DFT results

amorphous In-Ga-Zn oxide (In:Ga:Zn = 1:4:1), Ga atom (bonded to 5 O; 3.50 Å from the defect) at interstitial H (charge +1; as a hydroxyl; nearest metals Ga at 2.4 Å, Zn at 2.5 Å, Ga at 3.1 Å, Ga at 3.2 Å and Ga at 3.3 Å) by r²SCAN (remark: such values missed their lab check; a learned potential made the glass; includes a lasting rearrangement of the glass; the sign means little, as η is near 1) => C_Q(⁷¹Ga) -6.7 MHz, quadrupolar asymmetry parameter ηQ 0.94
a-Ga2O3, O atom (bonded to 4 Ga; 3.72 Å from the defect) at interstitial H (charge +1; as a hydroxyl; nearest metals Ga at 2.5 Å, Ga at 2.5 Å, Ga at 2.6 Å, Ga at 2.8 Å and Ga at 2.8 Å) by LAK on r2SCAN geometries (remark: such values missed their lab check; a learned potential made the glass) => C_Q (e²qQ/h) of ¹⁷O -3.10 MHz
aluminum nitride (AlN), Zr_Al-Hf_Al associate, charge -1, spin 1/2, about Cs symmetry, nucleus: Al with 4 N at 1.85 to 1.90 Å, 4.12 Å from the atom with the most spin, mean of 2 alike by HSE06 (remark: the isotropic part lacks core polarization) => aluminum-27 A-tensor principal value closest to zero -0.94 MHz, principal ²⁷Al hyperfine coupling of second-largest magnitude -5.73 MHz, principal ²⁷Al hyperfine coupling of largest magnitude -5.93 MHz
germanium (Ge), H_i-Ga_Ge associate, at the measured lattice, charge 0, Cs but nearly C3v symmetry, atom: the defect's H, with 1 Ge and 1 Ga as neighbours by r²SCAN => highest local vibrational mode (LVM) frequency with only this atom allowed to move 2131 1/cm, second-highest vibrational wavenumber from the single-atom partial Hessian (all other atoms frozen) 269 1/cm, lowest vibrational wavenumber from the single-atom partial Hessian (all other atoms frozen) 263 1/cm
layered hexagonal ZnS, held flat, relaxed lattice, no epitaxial constraint by r2SCAN+rVV10 => lattice constant a 3.945 angstrom, unit-cell dimension along the c axis 5.774 angstrom
β-Si3N4(0001) with F and NH coverages of 6.0 and 6.0 nm⁻², respectively, ligand transfer F* + SiCl(CH3)3 → Cl* + SiF(CH3)3, which hands Cl to a top Si atom (originally bonded to 3 N and 1 F), simulation cell with a 1.50 nm² cross-section parallel to the surface by HSE06-D3(BJ)//r2SCAN+rVV10 (remark: r2SCAN+rVV10 missed its lab check on barriers) => activation barrier relative to the adsorbed state 2.46 eV, ΔETS (relative to the separated reactants) 1.94 eV, activation energy of the reverse reaction, measured from the adsorbed products 2.36 eV, overall barrier including desorption (largest rise from any state to a later one) 2.46 eV
polar Pca2₁ Hf0.5Zr0.5O2 with cation-site fractions of 3.12% Ge and 3.12% Ti, no applied stress, one quasirandom Hf15Zr15GeTiO64 supercell, single-domain homogeneous reversal by way of the T phase (P4_2/nmc) by PBEsol (remark: the same calculation in r2SCAN+rVV10 missed its lab check; real films switch at far lower fields) => intrinsic Ec from the steepest slope of the path (forward) 9.2 MV/cm, theoretical intrinsic coercivity from the steepest slope of the polarization-reversal path, backward 11.4 MV/cm
3C-silicon carbide (space group F-43m), H_i-H_i associate, 3C polytype, charge 0, Cs symmetry, local vibrational mode: the highest of 5, mainly a stretch of C-H by r²SCAN (remark: rough, as the stretch pulls hard on its neighbours) => harmonic vibrational wavenumber 3256 1/cm, harmonic vibrational frequency of the doubly deuterated defect (both H → D) 2366 1/cm, wavenumber ν̃ in the harmonic approximation (C-13 rather than C-12 at a site 1.08 Å away from the defect's H) 3250 1/cm
aqueous half-reaction [Fe(C10H12N2O8)(H2O)]⁻ + e⁻ ⇌ [Fe(C10H12N2O8)]²⁻ + H2O, ligand, in any protonation state: ethylenediaminetetraacetate by ωB97M-V/C-PCM//B3LYP-D4 with no outer waters and a literature proton hydration energy (remark: the same calculation in ωB97M-V/SMD missed its lab check) => E⁰ vs. standard hydrogen electrode 0.19 V
the reactant complex of the gas-phase protolysis Ta(NH2)2I3 + NH3 → Ta(NH2)3I2 + HI, singlet by ωB97X-D3(BJ) => interatomic distance R(Ta-I) for the bond cleaved during the reaction 2.72 angstrom, tantalum-iodine bond order from Mayer analysis for the bond that the reaction breaks 1.00, interatomic distance R(H-N) for the bond cleaved during the reaction 1.02 angstrom, hydrogen-nitrogen bond order from Mayer analysis for the bond that the reaction breaks 0.96, r(Ta–N) for the bond made in the reaction 2.35 angstrom, MBO(Ta–N) for the bond formed during the reaction 0.44
dititanium nitride (Ti2N) (space group P42/mnm), B_i defect, B2H6/H2 atmosphere at 1 bar per gas, in the absence of compound formation by RPBE on rescaled r2SCAN geometries (remark: not checked against measurements) => log10 of the equilibrium concentration of dissolved B in atoms per host atom at 100 °C -2.3
(Mg, Ta)-codoped t-ZrO2 (P42/nmc) with dopants on 6.25% and 12.5% of cation sites, respectively, 0 GPa, Zr26Ta4Mg2O64 quasirandom supercell, single configuration by r2SCAN+rVV10 => Ta effective coordination number 6.1, d_mean(Ta), bond length 2.019 angstrom, Zr effective coordination number 6.5, d_mean(Zr), bond length 2.143 angstrom, Mg effective coordination number 4.9, d_mean(Mg), bond length 2.068 angstrom
monoclinic HfO2 (space group P21/c), Sn on Hf's site next to Ta on Hf's site, charge -1 by r²SCAN (remark: such values missed their lab check) => initial-state O 1s core-level shift ΔEB with respect to the perfect crystal for the atom at 1.2 Å from the defect centre 0.36 eV, initial-state O 1s core-level shift ΔEB with respect to the perfect crystal for the atom at 1.6 Å from the defect centre -0.28 eV, initial-state O 1s core-level shift ΔEB with respect to the perfect crystal for the atom at 2.6 Å from the defect centre -0.50 eV, initial-state O 1s core-level shift ΔEB with respect to the perfect crystal for the atom at 2.7 Å from the defect centre -0.08 eV, initial-state O 1s core-level shift ΔEB with respect to the perfect crystal for the atom at 2.9 Å from the defect centre 0.04 eV, initial-state O 1s core-level shift ΔEB with respect to the perfect crystal for the atom at 3.0 Å from the defect centre -0.49 eV
antipolar Pbca-ZrO2 with 6.25% of the host cations replaced by germanium and 6.25% by tin, 0 GPa, Zr28Ge2Sn2O64 quasirandom supercell, single configuration by r2SCAN+rVV10 => volume per cation 33.23 Å3
bare Cu(111), N atom (in NO2; bonded to 2 O) of reacted HNO3 (split into NO2 (on Cu) and OH (on Cu)), coverage 1.14 per nm² by r2SCAN+rVV10 (remark: other products may be lower) => N–O bond length 1.25 angstrom, vertical distance above the highest heavy atom of the adsorbate-free surface 2.7 angstrom
Si(001)-2×1 with all other surface sites capped by H, band of the symmetric Ge-H stretch of GeH3 bonded to Ge (one mode per cell) at the reacting site after the step Ge2H6(g) → Ge2H5* + H* (at the two atoms of one dimer (bare Ge and bare Ge)), cell covering 2.4 square nanometres by PBEsol (remark: not checked against measurements; the product may have lower forms) => out-of-plane IR intensity per cell 4.8 km/mol
Si0.5Ge0.5(100)-(2×1):H surface (initially one H per dimer atom) with HCl added at a coverage of 3.3 nm⁻², recoil ejection of GeHSiCl3 from the surface, GeHSiCl3 pushed outward along the surface normal as a whole, 1 Ge-Ge and 1 Ge-Si bonds to the substrate, Ge 3.46 Å under the highest atom, 1.22 nm² surface cell, 0 K by r²SCAN (remark: not checked against measurements) => frozen-geometry removal energy E_rem of neutral GeHSiCl3 4.34 eV
atomic boron adsorbed on ruthenium (0001) with boron preadsorbed at 23.9 atoms/nm², 1.59 nm² of surface per periodic cell by r2SCAN+rVV10//rev-vdW-DF2 (remark: the same calculation in rev-vdW-DF2 missed its lab check on clean surfaces; the search may have missed a lower arrangement of the layer) => reaction energy of formation from gaseous BH3 and gaseous H2 -1.44 eV
magnesium oxide (MgO), Sc_Mg-Ga_Mg associate, ground-state configuration in each charge state by HSE06 (remark: the supercell may bias an open shell's anisotropy; a charge isn't stable at this strain; not checked against measurements) => defect level (0/-1) above Ev with +2% biaxial strain in the (001) plane, in the energetically preferred orientation 6.240 eV
amorphous indium gallium zinc oxide with an atomic ratio of In:Ga:Zn = 3:2:1, O atom (bonded to 2 In and 1 Ga; 3.11 Å from the defect) at an O vacancy (charge 0; the missing O was bonded to 1 In, 1 Ga and 1 Zn; nearest metals Zn at 1.6 Å, Ga at 1.6 Å, In at 2.2 Å, Ga at 3.2 Å and Ga at 3.7 Å) by LAK on r2SCAN geometries (remark: such values missed their lab check; a learned potential made the glass) => C_Q (e²qQ/h) of ¹⁷O 4.07 MHz
amorphous In-Ga-O with In:Ga = 1:1, In atom (with a share of the trapped electrons; neighbours O at 2.12, 2.14, 2.20 and 2.25 Å; H at 1.80 Å; nearest metal In at 3.10 Å; 1.8 Å from the defect) at an O vacancy with one H 2.6 Å away (charge -1; as H on metal; the missing O was bonded to 2 In and 1 Ga; the metals nearest to the vacant site are Ga at 1.6 Å, In at 1.9 Å, In at 2.0 Å, Ga at 3.6 Å and In at 3.7 Å) by r²SCAN (remark: such values missed their lab check, which had only other elements; a learned potential made the glass; metals trap two of the electrons, and in HSE06 such forms are almost never as stable as charge +1) => ¹¹⁵In C_Q -291 MHz, quadrupolar asymmetry parameter ηQ 0.66
amorphous indium gallium zinc oxide with an atomic ratio of In:Ga:Zn = 2:1:2, O atom (neighbours Ga at 1.95 Å (which has 4 O), Ga at 1.99 Å (4 O), Zn at 2.11 Å (5 O), In at 2.33 Å (5 O); 1.64 Å from the defect) at an O vacancy (charge +2; the missing O was bonded to 2 In, 1 Ga and 1 Zn; nearest metals Ga at 1.6 Å, Zn at 1.9 Å, In at 2.5 Å, In at 2.7 Å and In at 3.3 Å), broadened by 1 eV, energy scale aligned to the experimental peak of ZnO by r2SCAN with half a core hole (remark: such values missed their lab check; a learned potential made the glass; includes a lasting rearrangement of the glass) => O K-edge onset energy (σ = 0.25 Mb) 531.67 eV, O K-edge absorption centroid position in the 528–548 eV window 538.75 eV, position of the 1st of 2 absorption peaks at the O K edge 533.7 eV, O K-edge absorption peak energy (2nd of 2 peaks) 545.3 eV
nickel monoaluminide (NiAl) (space group Pm-3m), random substitution of aluminum by antimony, concentration 6% on the aluminum sublattice, 2.8 per 100 sites overall by PBEsol => Fermi-level DOS per atom 0.39 states/(eV atom)
gallium nitride (GaN), Rh_Ga defect, charge +1, spin 1/2, about C1 symmetry, nucleus: Ga with 4 N at 1.93 to 1.98 Å, 3.25 Å from the atom with the most spin by DD-PBE0 on HSE06 geometries => ⁶⁹Ga quadrupolar coupling constant CQ 12.7 MHz, integrated spin magnetization in the atom's Voronoi volume 0.007 electrons
reaction Ir(EtCp)(CO)2* → Ir(CO)2* + (EtCp)* on Ir(111) precovered with 1.9 (EtCp) per nm², 1.61 nm² of surface per periodic cell by r2SCAN+rVV10//rev-vdW-DF2 (remark: the same calculation in rev-vdW-DF2 missed its lab check on clean surfaces' barriers; an adsorbate's ring lies on the surface, and has nearly left its metal; the barrier may be too high, as the path starts above the reactants' lowest state) => ETS − EIS, with the adsorbed reactant as initial state 0.77 eV
amorphous indium gallium zinc oxide with an atomic ratio of In:Ga:Zn = 1:3:2, O atom (bonded to 2 In, 1 Ga and 1 Zn at 1.88 to 2.22 Å), quenched, defect-free, sample ID 8 by r²SCAN (remark: such values missed their lab check; a learned potential made the glass; the sign means little, as η is near 1) => C_Q (e²qQ/h) of ¹⁷O 2.96 MHz, quadrupolar asymmetry parameter ηQ 0.93
rock salt Zn0.67Mg0.33O with Al on 12.5% of the cation sites and compensating vacancies on 6.25% of the cation sites, stress-free, one quasi-random Zn23Mg16Al6O48 cell by r2SCAN+rVV10 => mean atomic charge of Zn from Bader analysis 1.32 e, mean atomic charge of Mg from Bader analysis 1.75 e, mean atomic charge of Al from Bader analysis 2.58 e, mean atomic charge of O from Bader analysis -1.54 e
BN (space group F-43m), Mg on B's site next to a vacancy of B, charge -1, spin 1/2, about C1 symmetry, nucleus: N with 3 B at 1.51 to 1.53 Å, with the most spin by DD-PBE0 on HSE06 geometries (remark: the ground state is unsure) => ¹⁴N Fermi contact hyperfine constant 43.1 MHz, dipolar hyperfine coupling T of ¹⁴N (A∥ = A_iso + 2T) 31.8 MHz, CQ(¹⁴N) 2.11 MHz, integrated spin magnetization in the atom's Voronoi volume 0.593 electrons
palladium silicide (Pd2Si) (space group P-62m), migration of the palladium vacancy, native-atom diffusion, not impurity diffusion by r²SCAN => relaxation volume in the lowest-energy state -2.8 Å3, relaxation volume ΔV_rel at the transition state 3.3 Å3
a-InGaZnO4, O atom (neighbours Ga at 1.82 Å (which has 4 O), Zn at 1.97 Å (4 O), In at 2.12 Å (5 O); 4.28 Å from the defect) at an O vacancy holding one H (charge 0; as H on metal; the missing O was bonded to 1 In, 2 Ga and 1 Zn; nearest metals Ga at 1.8 Å, Zn at 2.1 Å, In at 2.3 Å, Ga at 2.4 Å and In at 3.3 Å) by HSE06 on r2SCAN geometries (remark: a learned potential made the glass; it may ionize in a larger cell; this form is never the stable one in HSE06) => spin-up minus spin-down s-electron count in the atomic PAW sphere 0.007 electrons, p-projected spin density integrated over the atomic PAW sphere 0.048 electrons
one H2 molecule on free-standing monolayer 1H-MoSe2 with one Se vacancy in the upper face, dissociated and chemisorbed by r2SCAN+rVV10 (remark: one such state, which may not be the lowest) => total magnetization 2 μ_B
homogeneous gas-phase silylation step IrCl(CO)3 + Si2Cl6 → Ir(SiCl3)(CO)3 + SiCl4 by transition-state theory with Eckart tunneling on ωB97M-V//ωB97X-D3(BJ) (remark: not checked against measurements) => log10 k at 100 °C (high-pressure limit, k in cm³ molecule⁻¹ s⁻¹) -30.9, log10 k at 200 °C (high-pressure limit, k in cm³ molecule⁻¹ s⁻¹) -27.7, log10 k at 300 °C (high-pressure limit, k in cm³ molecule⁻¹ s⁻¹) -25.6, log10 k at 400 °C (high-pressure limit, k in cm³ molecule⁻¹ s⁻¹) -24.1